Simulation summary

ωB97M-V//r²SCAN+rVV10 gives CH2F2/fluorinated m-HfO2(-111) (18.3 F nm⁻²) (intact molecule, surface coverage 0.76 nm^-2) (remark: not checked against measurements; the surface is metastable, as it has a lower form) an E_slab+ads − E_slab − E_ads,free of -0.54 eV.

HSE06-D3//r²SCAN+rVV10 predicts that HNMe2 adsorbed on hydroxylated bixbyite In2O3(111), with 3.4 bridging OH per nm² (intact molecule, surface coverage 0.56 nm^-2) (remark: not checked against measurements) has an E_slab+ads − E_slab − E_ads,free of -1.34 eV.

HSE06-D3//r²SCAN+rVV10 predicts that 2,2,6,6-tetramethyl-3,5-heptanedione (enol) adsorbed on amorphous Al2O3 with 7.2 OH per nm² (intact molecule, surface coverage 0.45 nm^-2) (remark: not checked against measurements; one small patch, and a learned potential made the glass; the surface is metastable, as it has a lower form) has an E_slab+ads − E_slab − E_ads,free of -1.47 eV.

RPBE-D3//r²SCAN+rVV10 gives SiH3(NMe2) adsorbed on Si(100)-(2×1), with one H on each dimer atom (coverage 0.85 per nm², intact) (remark: not checked against measurements) an E_slab+ads − E_slab − E_ads,free of -0.33 eV.

rev-vdW-DF2//r²SCAN+rVV10 gives CH4 on the hydroxylated (0001) surface of hexagonal La2O3 carrying 10.0 OH groups per nm² (intact molecule, surface coverage 0.83 nm^-2) (remark: not checked against measurements; one of several forms of this termination; the surface is metastable, as it has a lower form) an E_slab+ads − E_slab − E_ads,free of -0.17 eV.

r²SCAN+rVV10//rev-vdW-DF2 gives NH3 on Mo(110) (remark: the same calculation in rev-vdW-DF2 missed its lab check) a chemisorption or physisorption energy (negative if bound) of -1.21 eV.

optB88-vdW//rev-vdW-DF2 predicts that adsorbed Nb(CH3O)5 on Si-terminated NbSi2(10-12) (remark: the same calculation in rev-vdW-DF2 missed its lab check) has a chemisorption or physisorption energy (negative if bound) of -2.50 eV and a formation energy w.r.t. Nb(s) + CH4(g) + H2O(g) + H2(g) of -0.47 eV.

HSE06-D3//r²SCAN+rVV10 gives SiH4 adsorbed on β-Si3N4(0001) with 6.0 Si-H and 6.0 NH per nm² (coverage 0.67 per nm², intact) (remark: not checked against measurements) an E_slab+ads − E_slab − E_ads,free of -0.31 eV.

CCSD(T)-corrected RPA+rSE//r²SCAN+rVV10 gives HF on F-functionalized α-cristobalite SiO2(101) (4.9 F per nm²) (intact molecule, surface coverage 0.61 nm^-2) (remark: not checked against measurements) an E_slab+ads − E_slab − E_ads,free of -0.18 eV.

RPBE-D3//r²SCAN+rVV10 predicts that AlMe2Cl adsorbed on bare monoclinic ZrO2(001) (intact molecule, surface coverage 0.93 nm^-2) (remark: not checked against measurements; counts from the monomer, though the vapour can be largely dimers; the surface is metastable, as it has a lower form; at best metastable, as a reacted form is lower in r2SCAN+rVV10; a bond of the surface opens) has an E_slab+ads − E_slab − E_ads,free of -2.51 eV.

optB88-vdW//rev-vdW-DF2 predicts that C6H6 on Co(0001) (remark: the same calculation in rev-vdW-DF2 missed its lab check) has a chemisorption or physisorption energy (negative if bound) of -1.41 eV and a ΔE_form (ref. CH4(g) and H2(g)) of 4.87 eV.

rev-vdW-DF2 gives atomic F adsorbed on Al-terminated θ-CuAl2(001) precovered with 10.9 F per nm² (supercell area of 1.46 nm²) (remark: this method missed its lab check on clean surfaces; the surface itself rearranges; the layer has a lower arrangement that the search missed; the search may have missed a lower arrangement of the layer; may include a further rebuilding of the surface) a chemisorption or physisorption energy (negative if bound) of -6.51 eV and a weakening of adsorption relative to the clean surface (positive if weaker) of -0.87 eV.

optB88-vdW//rev-vdW-DF2 gives adsorbed TiCl4 on the silicon-terminated (210) surface of TiSi (indexed with b < c < a) (remark: the same calculation in rev-vdW-DF2 missed its lab check) a chemisorption or physisorption energy (negative if bound) of -2.43 eV and a formation energy relative to Ti(s), HCl(g) and H2(g) of -7.49 eV.

optB88-vdW//rev-vdW-DF2 gives Ti(N(CH3)2)2Cl2 adsorbed on Al-terminated γ-TiAl(110) (remark: the same calculation in rev-vdW-DF2 missed its lab check) a chemisorption or physisorption energy (negative if bound) of -2.41 eV and a ΔEf (vs. Ti(s), CH4(g), NH3(g), HCl(g), H2(g)) of -2.67 eV.

RPBE-D3//r²SCAN+rVV10 predicts that Zr(NMe2)4 adsorbed on Ge(100)-(2×1), with one Cl on each dimer atom (coverage 0.78 per nm², intact) (remark: not checked against measurements; the gap nearly closes, so it's sensitive to the cell and method; at best metastable, as a reacted form is lower in r2SCAN+rVV10) has an E_slab+ads − E_slab − E_ads,free of -0.63 eV.

r²SCAN+rVV10 predicts that SiHCl3 on unpassivated, bare Rh(111) (intact molecule, surface coverage 1.01 nm^-2) (remark: this method missed its lab check; at best metastable, as a reacted form is lower in r2SCAN+rVV10) has an E_slab+ads − E_slab − E_ads,free of -0.76 eV.

RPBE-D3//r²SCAN+rVV10 gives tBuNH2 adsorbed on hydroxylated anatase TiO2(001), with 4.7 terminal OH per nm² (intact molecule, surface coverage 0.78 nm^-2) (remark: not checked against measurements; the real surface's reconstruction is left out; at best metastable, as a reacted form is lower in r2SCAN+rVV10) an E_slab+ads − E_slab − E_ads,free of -1.09 eV.

optB88-vdW//rev-vdW-DF2 gives Ru(chd)(CO)3 adsorbed on Ru(0001) precovered with 10.1 O per nm² (1.59 nm² cell, chd: 1,3-cyclohexadiene) (remark: the same calculation in rev-vdW-DF2 missed its lab check on clean surfaces) a chemisorption or physisorption energy (negative if bound) of -1.24 eV and a weakening of adsorption relative to the clean surface (positive if weaker) of 2.21 eV.

RPA+rSE@PBEsol//r²SCAN+rVV10 gives HCl adsorbed on hydroxylated β-Ga2O3(010), with 5.8 terminal OH and 5.8 bridging OH per nm² (coverage 0.73 per nm², intact) (remark: not checked against measurements; at best metastable, as a reacted form is lower in r2SCAN+rVV10) an E_slab+ads − E_slab − E_ads,free of -0.39 eV.

RPA@PBEsol//r²SCAN+rVV10 gives HF adsorbed on a free monolayer of WS2 (coverage 0.72 per nm², intact) (remark: not checked against measurements) an E_slab+ads − E_slab − E_ads,free of -0.07 eV.

optB88-vdW//rev-vdW-DF2 gives cyclo[CH2CH2CH2CH2CH2CH2] adsorbed on N/Ti-terminated TiN(100) (remark: the same calculation in rev-vdW-DF2 missed its lab check) a chemisorption or physisorption energy (negative if bound) of -0.61 eV and a ΔE_form (ref. CH4(g) and H2(g)) of 3.21 eV.

vdW-DF2 predicts that AuMe3(PMe3) adsorbed on bare Cu(111) (intact molecule, surface coverage 0.67 nm^-2) (remark: the same calculation in r2SCAN+rVV10 missed its lab check) has an E_slab+ads − E_slab − E_ads,free of -0.75 eV.

HSE06-D3//r²SCAN+rVV10 gives SiMe4 adsorbed on bare Si0.5Ge0.5(100), with buckled dimers (p(2×2)) (intact molecule, surface coverage 0.82 nm^-2) (remark: the same calculation in r2SCAN+rVV10 missed its lab check; one random arrangement of the alloy) an E_slab+ads − E_slab − E_ads,free of -0.67 eV.

rev-vdW-DF2 gives AlH3(N(CH3)3) adsorbed on Al/Ni-terminated NiAl(110) precovered with 4.3 CO per nm² (0.94 nm² cell) (remark: this method missed its lab check on clean surfaces) a chemisorption or physisorption energy (negative if bound) of -2.07 eV and a weakening of adsorption relative to the clean surface (positive if weaker) of -0.13 eV.